[DFT (r2SCAN)] TiZr3N4 (I4/mmm, No. 139), O incorporated on the N sublattice (next to 1 Ti and 5 Zr), 1 out of 16: substitution energy = -1.5 eV
[PET-OMat-S (machine-learned potential)] Ruddlesden–Popper Ti2Sr3O7, Au incorporated on the Ti sublattice, 1 out of 8: substitution energy = 10.7 eV
[MACE-MPA-0 (machine-learned potential)] B19 AuTi (Pmma, No. 51), Hf incorporated on the Ti sublattice, 1 out of 16: substitution energy = -0.1 eV
[rVV10] BaBi4O6Cl2 (I4/mmm), Br substituting for Cl, 1 in 4: substitution energy = 0.3 eV
[PET-OMat-S (machine-learned potential)] VTi3HfN5 (R3m, No. 160), Fe incorporated on the vanadium sublattice, 1 out of 4: substitution energy = 2.1 eV
[DFT (r2SCAN)] GaZn3Au4Ca2 (C222, No. 21), Ni incorporated on the Au sublattice (site 3 of 3), 1 out of 12: substitution energy = 0.6 eV
[hybrid DFT (HSE06)] YPt2Cu (P4/mmm), Ni substituting for Pt, 1 in 16: substitution energy = 1.5 eV
[hybrid DFT (HSE06)] UMgBa2O6 (Fm-3m, No. 225), F incorporated on the O sublattice, 1 out of 18 (remark: doubtful: it includes the strain energy of another functional's geometry): substitution energy = -1.1 eV
[PET-OMat-S (machine-learned potential)] α-plumbic oxide (Pbcn, No. 60), Ga incorporated on the Pb sublattice, 1 out of 8: substitution energy = -0.5 eV
[r2SCAN-L] Sc4GeTe3 (Cmmm, No. 65), I incorporated on the Te sublattice (site 2 of 2), 1 out of 12 (remark: doubtful: it includes the strain energy of another functional's geometry): substitution energy = 1.2 eV
[DFT-PBEsol] MgSrBa2 (P4/mmm, No. 123), Pb incorporated on the Mg sublattice, 1 out of 8: substitution energy = -1.3 eV
[PET-MAD-S 1.6 (machine-learned potential)] kesterite-type CZGeS, Be incorporated on the Zn sublattice, 1 out of 4: substitution energy = -0.4 eV
[DFT-PBEsol] In4GaAlN6 (R3), C substituting for N (next to 4 In), 1 in 12 (remark: doubtful): substitution energy = 3.5 eV
[DFT-PBEsol] Al2PAs (C222, No. 21), Te incorporated on the As sublattice (site 1 of 2), 1 out of 12 (remark: doubtful): substitution energy = 0.9 eV
[SCAN] LaYTa2O8 (C2), Nb substituting for Ta (site 1 of 2), 1 in 4 (remark: doubtful: it includes the strain energy of another functional's geometry): substitution energy = 1.0 eV
[DFT (LDA)] In5CuNi6 (P-6m2, No. 187), Cd incorporated on the In sublattice (site 2 of 4), 1 out of 15 (remark: doubtful: it includes the strain energy of another functional's geometry): substitution energy = 0.5 eV